DFT results

Compound	Space group	Method	Result
VGe2W3	P4/mmm	PBEsol	elastic constant C33 411.9 GPa; elastic constant C44 55.51 GPa; Poisson's ratio (Hill average) 0.350; longitudinal speed of sound in a polycrystal 4.929 km/s; transverse speed of sound in a polycrystal 2.370 km/s; elastic Debye temperature 323.5 K
ordered In0.25Ga0.75Sb0.5As0.5	P3m1	PBEsol	elastic constant C33 119.6 GPa; elastic constant C44 25.53 GPa; Poisson's ratio (Hill average) 0.268; Vickers hardness (empirical estimate) 4.623 GPa; longitudinal speed of sound in a polycrystal 4.180 km/s; transverse speed of sound in a polycrystal 2.355 km/s
SrPbO3 (strontium metaplumbate)	R-3	PBEsol	elastic constant C33 127.7 GPa; elastic constant C44 37.90 GPa; Poisson's ratio (Hill average) 0.339; longitudinal speed of sound in a polycrystal 4.575 km/s; transverse speed of sound in a polycrystal 2.256 km/s; elastic Debye temperature 300.6 K
Co2BaSi2	I4/mmm	r2SCAN	elastic constant C33 87.51 GPa; elastic constant C44 57.55 GPa; Drude plasma energy (mean over directions) 3.007 eV; Drude plasma energy (in the basal plane) 2.692 eV; Drude plasma energy (along c) 3.554 eV; resistivity times mean free path, ρλ (mean over directions) 26.39 10⁻¹⁶ Ω m²
FeRu2In	R-3m	PBEsol	elastic constant C33 353.6 GPa; elastic constant C44 70.38 GPa; highest zone-centre vibration of the computed cell 243.6 cm⁻¹; largest spin moment on one atom 2.919 μB; Poisson's ratio (Hill average) 0.339; longitudinal speed of sound in a polycrystal 5.457 km/s
LuMg2As2	P-3m1	PBEsol	elastic constant C33 111.7 GPa; elastic constant C44 53.78 GPa; Poisson's ratio (Hill average) 0.283; longitudinal speed of sound in a polycrystal 4.461 km/s; transverse speed of sound in a polycrystal 2.453 km/s; elastic Debye temperature 294.0 K
PtSc3Y3Si2	P-62m	PBEsol	elastic constant C33 114.9 GPa; elastic constant C44 62.73 GPa; Poisson's ratio (Hill average) 0.308; longitudinal speed of sound in a polycrystal 4.956 km/s; transverse speed of sound in a polycrystal 2.611 km/s; elastic Debye temperature 310.3 K
BaSrCu2S2F2	P4mm	PBEsol	elastic constant C33 103.1 GPa; elastic constant C44 40.78 GPa; Poisson's ratio (Hill average) 0.293; longitudinal speed of sound in a polycrystal 4.665 km/s; transverse speed of sound in a polycrystal 2.524 km/s; elastic Debye temperature 324.6 K